DFT results

With r²SCAN-D4//ωB97X-D3(BJ), we obtain for the ionizing electron–Fe(C4H6)(CO) collision producing Fe(C4H6) + CO⁺ + 2e in the gas phase (ligand: butadiene) (remark: not checked against measurements) an Eth (thermochemical, 0 K) of 16.03 eV.
With DFT (PBEsol), we obtain for SrTiO3 in the perovskite structure with 1 H_i and 1 Ti-site Y per 8 f.u. (lowest arrangement found, stress-free, space group P1, pseudocubic axes a ≤ b ≤ c, single domain at 0 K and fixed strain) (remark: the same calculation in r2SCAN+rVV10 missed its lab check; the cell is polar, so this may be a frozen ferroelectric's response; omits the quantum motion that keeps real SrTiO3 non-polar) a minimum eigenvalue of the total (electronic + ionic) dielectric tensor of 35.6, a middle eigenvalue of the static dielectric tensor of 64.8 and a static relative permittivity εr (maximum principal value) of 81.3.
Calculations on hydrogen interstitial (H_i) in a-In-Ga-Zn-O with In:Ga:Zn = 3:1:1 (charge -1, as a hydroxyl whose O is bonded to Zn at 1.95 Å, Zn at 2.03 Å, In at 2.18 Å, with the next O 2.01 Å from H) with DFT (r2SCAN) (remark: a learned potential made the glass; this method's wavenumbers just missed their lab check) yield an O-H stretching vibration wavenumber without anharmonic correction of 3667 cm-1, an O–H bond length of 0.969 Å and a Bader charge of H of 0.57 e.
With r²SCAN+rVV10, we obtain for the reaction Sn(CF3COO)* + CF3COOH(g) → Sn(CF3COO)2* + H* (on O) at a top Sn atom (originally bonded to 5 O) on adsorbate-free rutile-type SnO2(110) (1.29 nm² cell) (remark: not checked against measurements; a state may be metastable; sensitive to the slab's thickness) a ΔE of ligand uptake of -0.90 eV.
Calculations on the aqueous cleavage of the Ti-N bond of Ti(OH)3-NHTi(OH)3 (a cluster model of the oxidised surface of a nitride of Ti) by acetic acid (3 further explicit waters, etchant at 1 mol/L, a path on which the metal first binds the new group) with LC-ωPBE-D3(BJ)/SMD//B3LYP-D4 (remark: this method missed its lab check; a lower path may exist; the metal has fewer neighbors than in many solids, so may react far more easily than its film; the metal may hold too few waters; ωB97M-V's barriers on metals are below measured ones; forms with a further bridge, which can be much lower, were left out) yield a Gibbs free energy of activation ΔG‡ at 25 °C for the greatest climb from the reactants or any previously reached minimum of 25.4 kJ mol⁻¹ and a log10 of the per-bond transition state theory rate in s⁻¹ at 25 °C in 1 M etchant of 8.3.
With RPBE//r²SCAN+rVV10, we obtain for the etch step (*Si)SiCl3 + HCl(g) → *SiH + SiCl4(g) (HCl breaking the last Si-Si back bond; once the site has reacted with 2 HCl) on Si0.5Ge0.5(100)-(2×1), with one Cl on each dimer atom (1.22 nm² cell) (remark: not checked against measurements; includes the strain of a crowded layer; one random arrangement of the alloy) a binding energy of the reactant on the surface before reaction (negative if bound) of 0.08 eV, a reaction energy from the separated reactants to the separated products of -2.75 eV, a ΔE from separated reactants to adsorbed products, prior to desorption of -2.41 eV and a desorption energy of the gaseous reaction product of -0.34 eV.
With hybrid DFT (HSE06), we obtain for the Mn_i defect in monoclinic Ga2O3 a shortest Mn–O separation, defect charge +4 of 1.82 Å, a shortest Mn–O separation, defect charge +2 of 1.91 Å and a shortest Mn–O separation, defect charge +1 of 1.92 Å.
Calculations on Sn on Cd's site in zinc-blende CdS in F-43m with hybrid DFT (HSE06) (remark: a charge may not be stable) yield a 300 K emission peak width (FWHM) for capture of a VBM hole by the +1 charge state of 0.49 eV.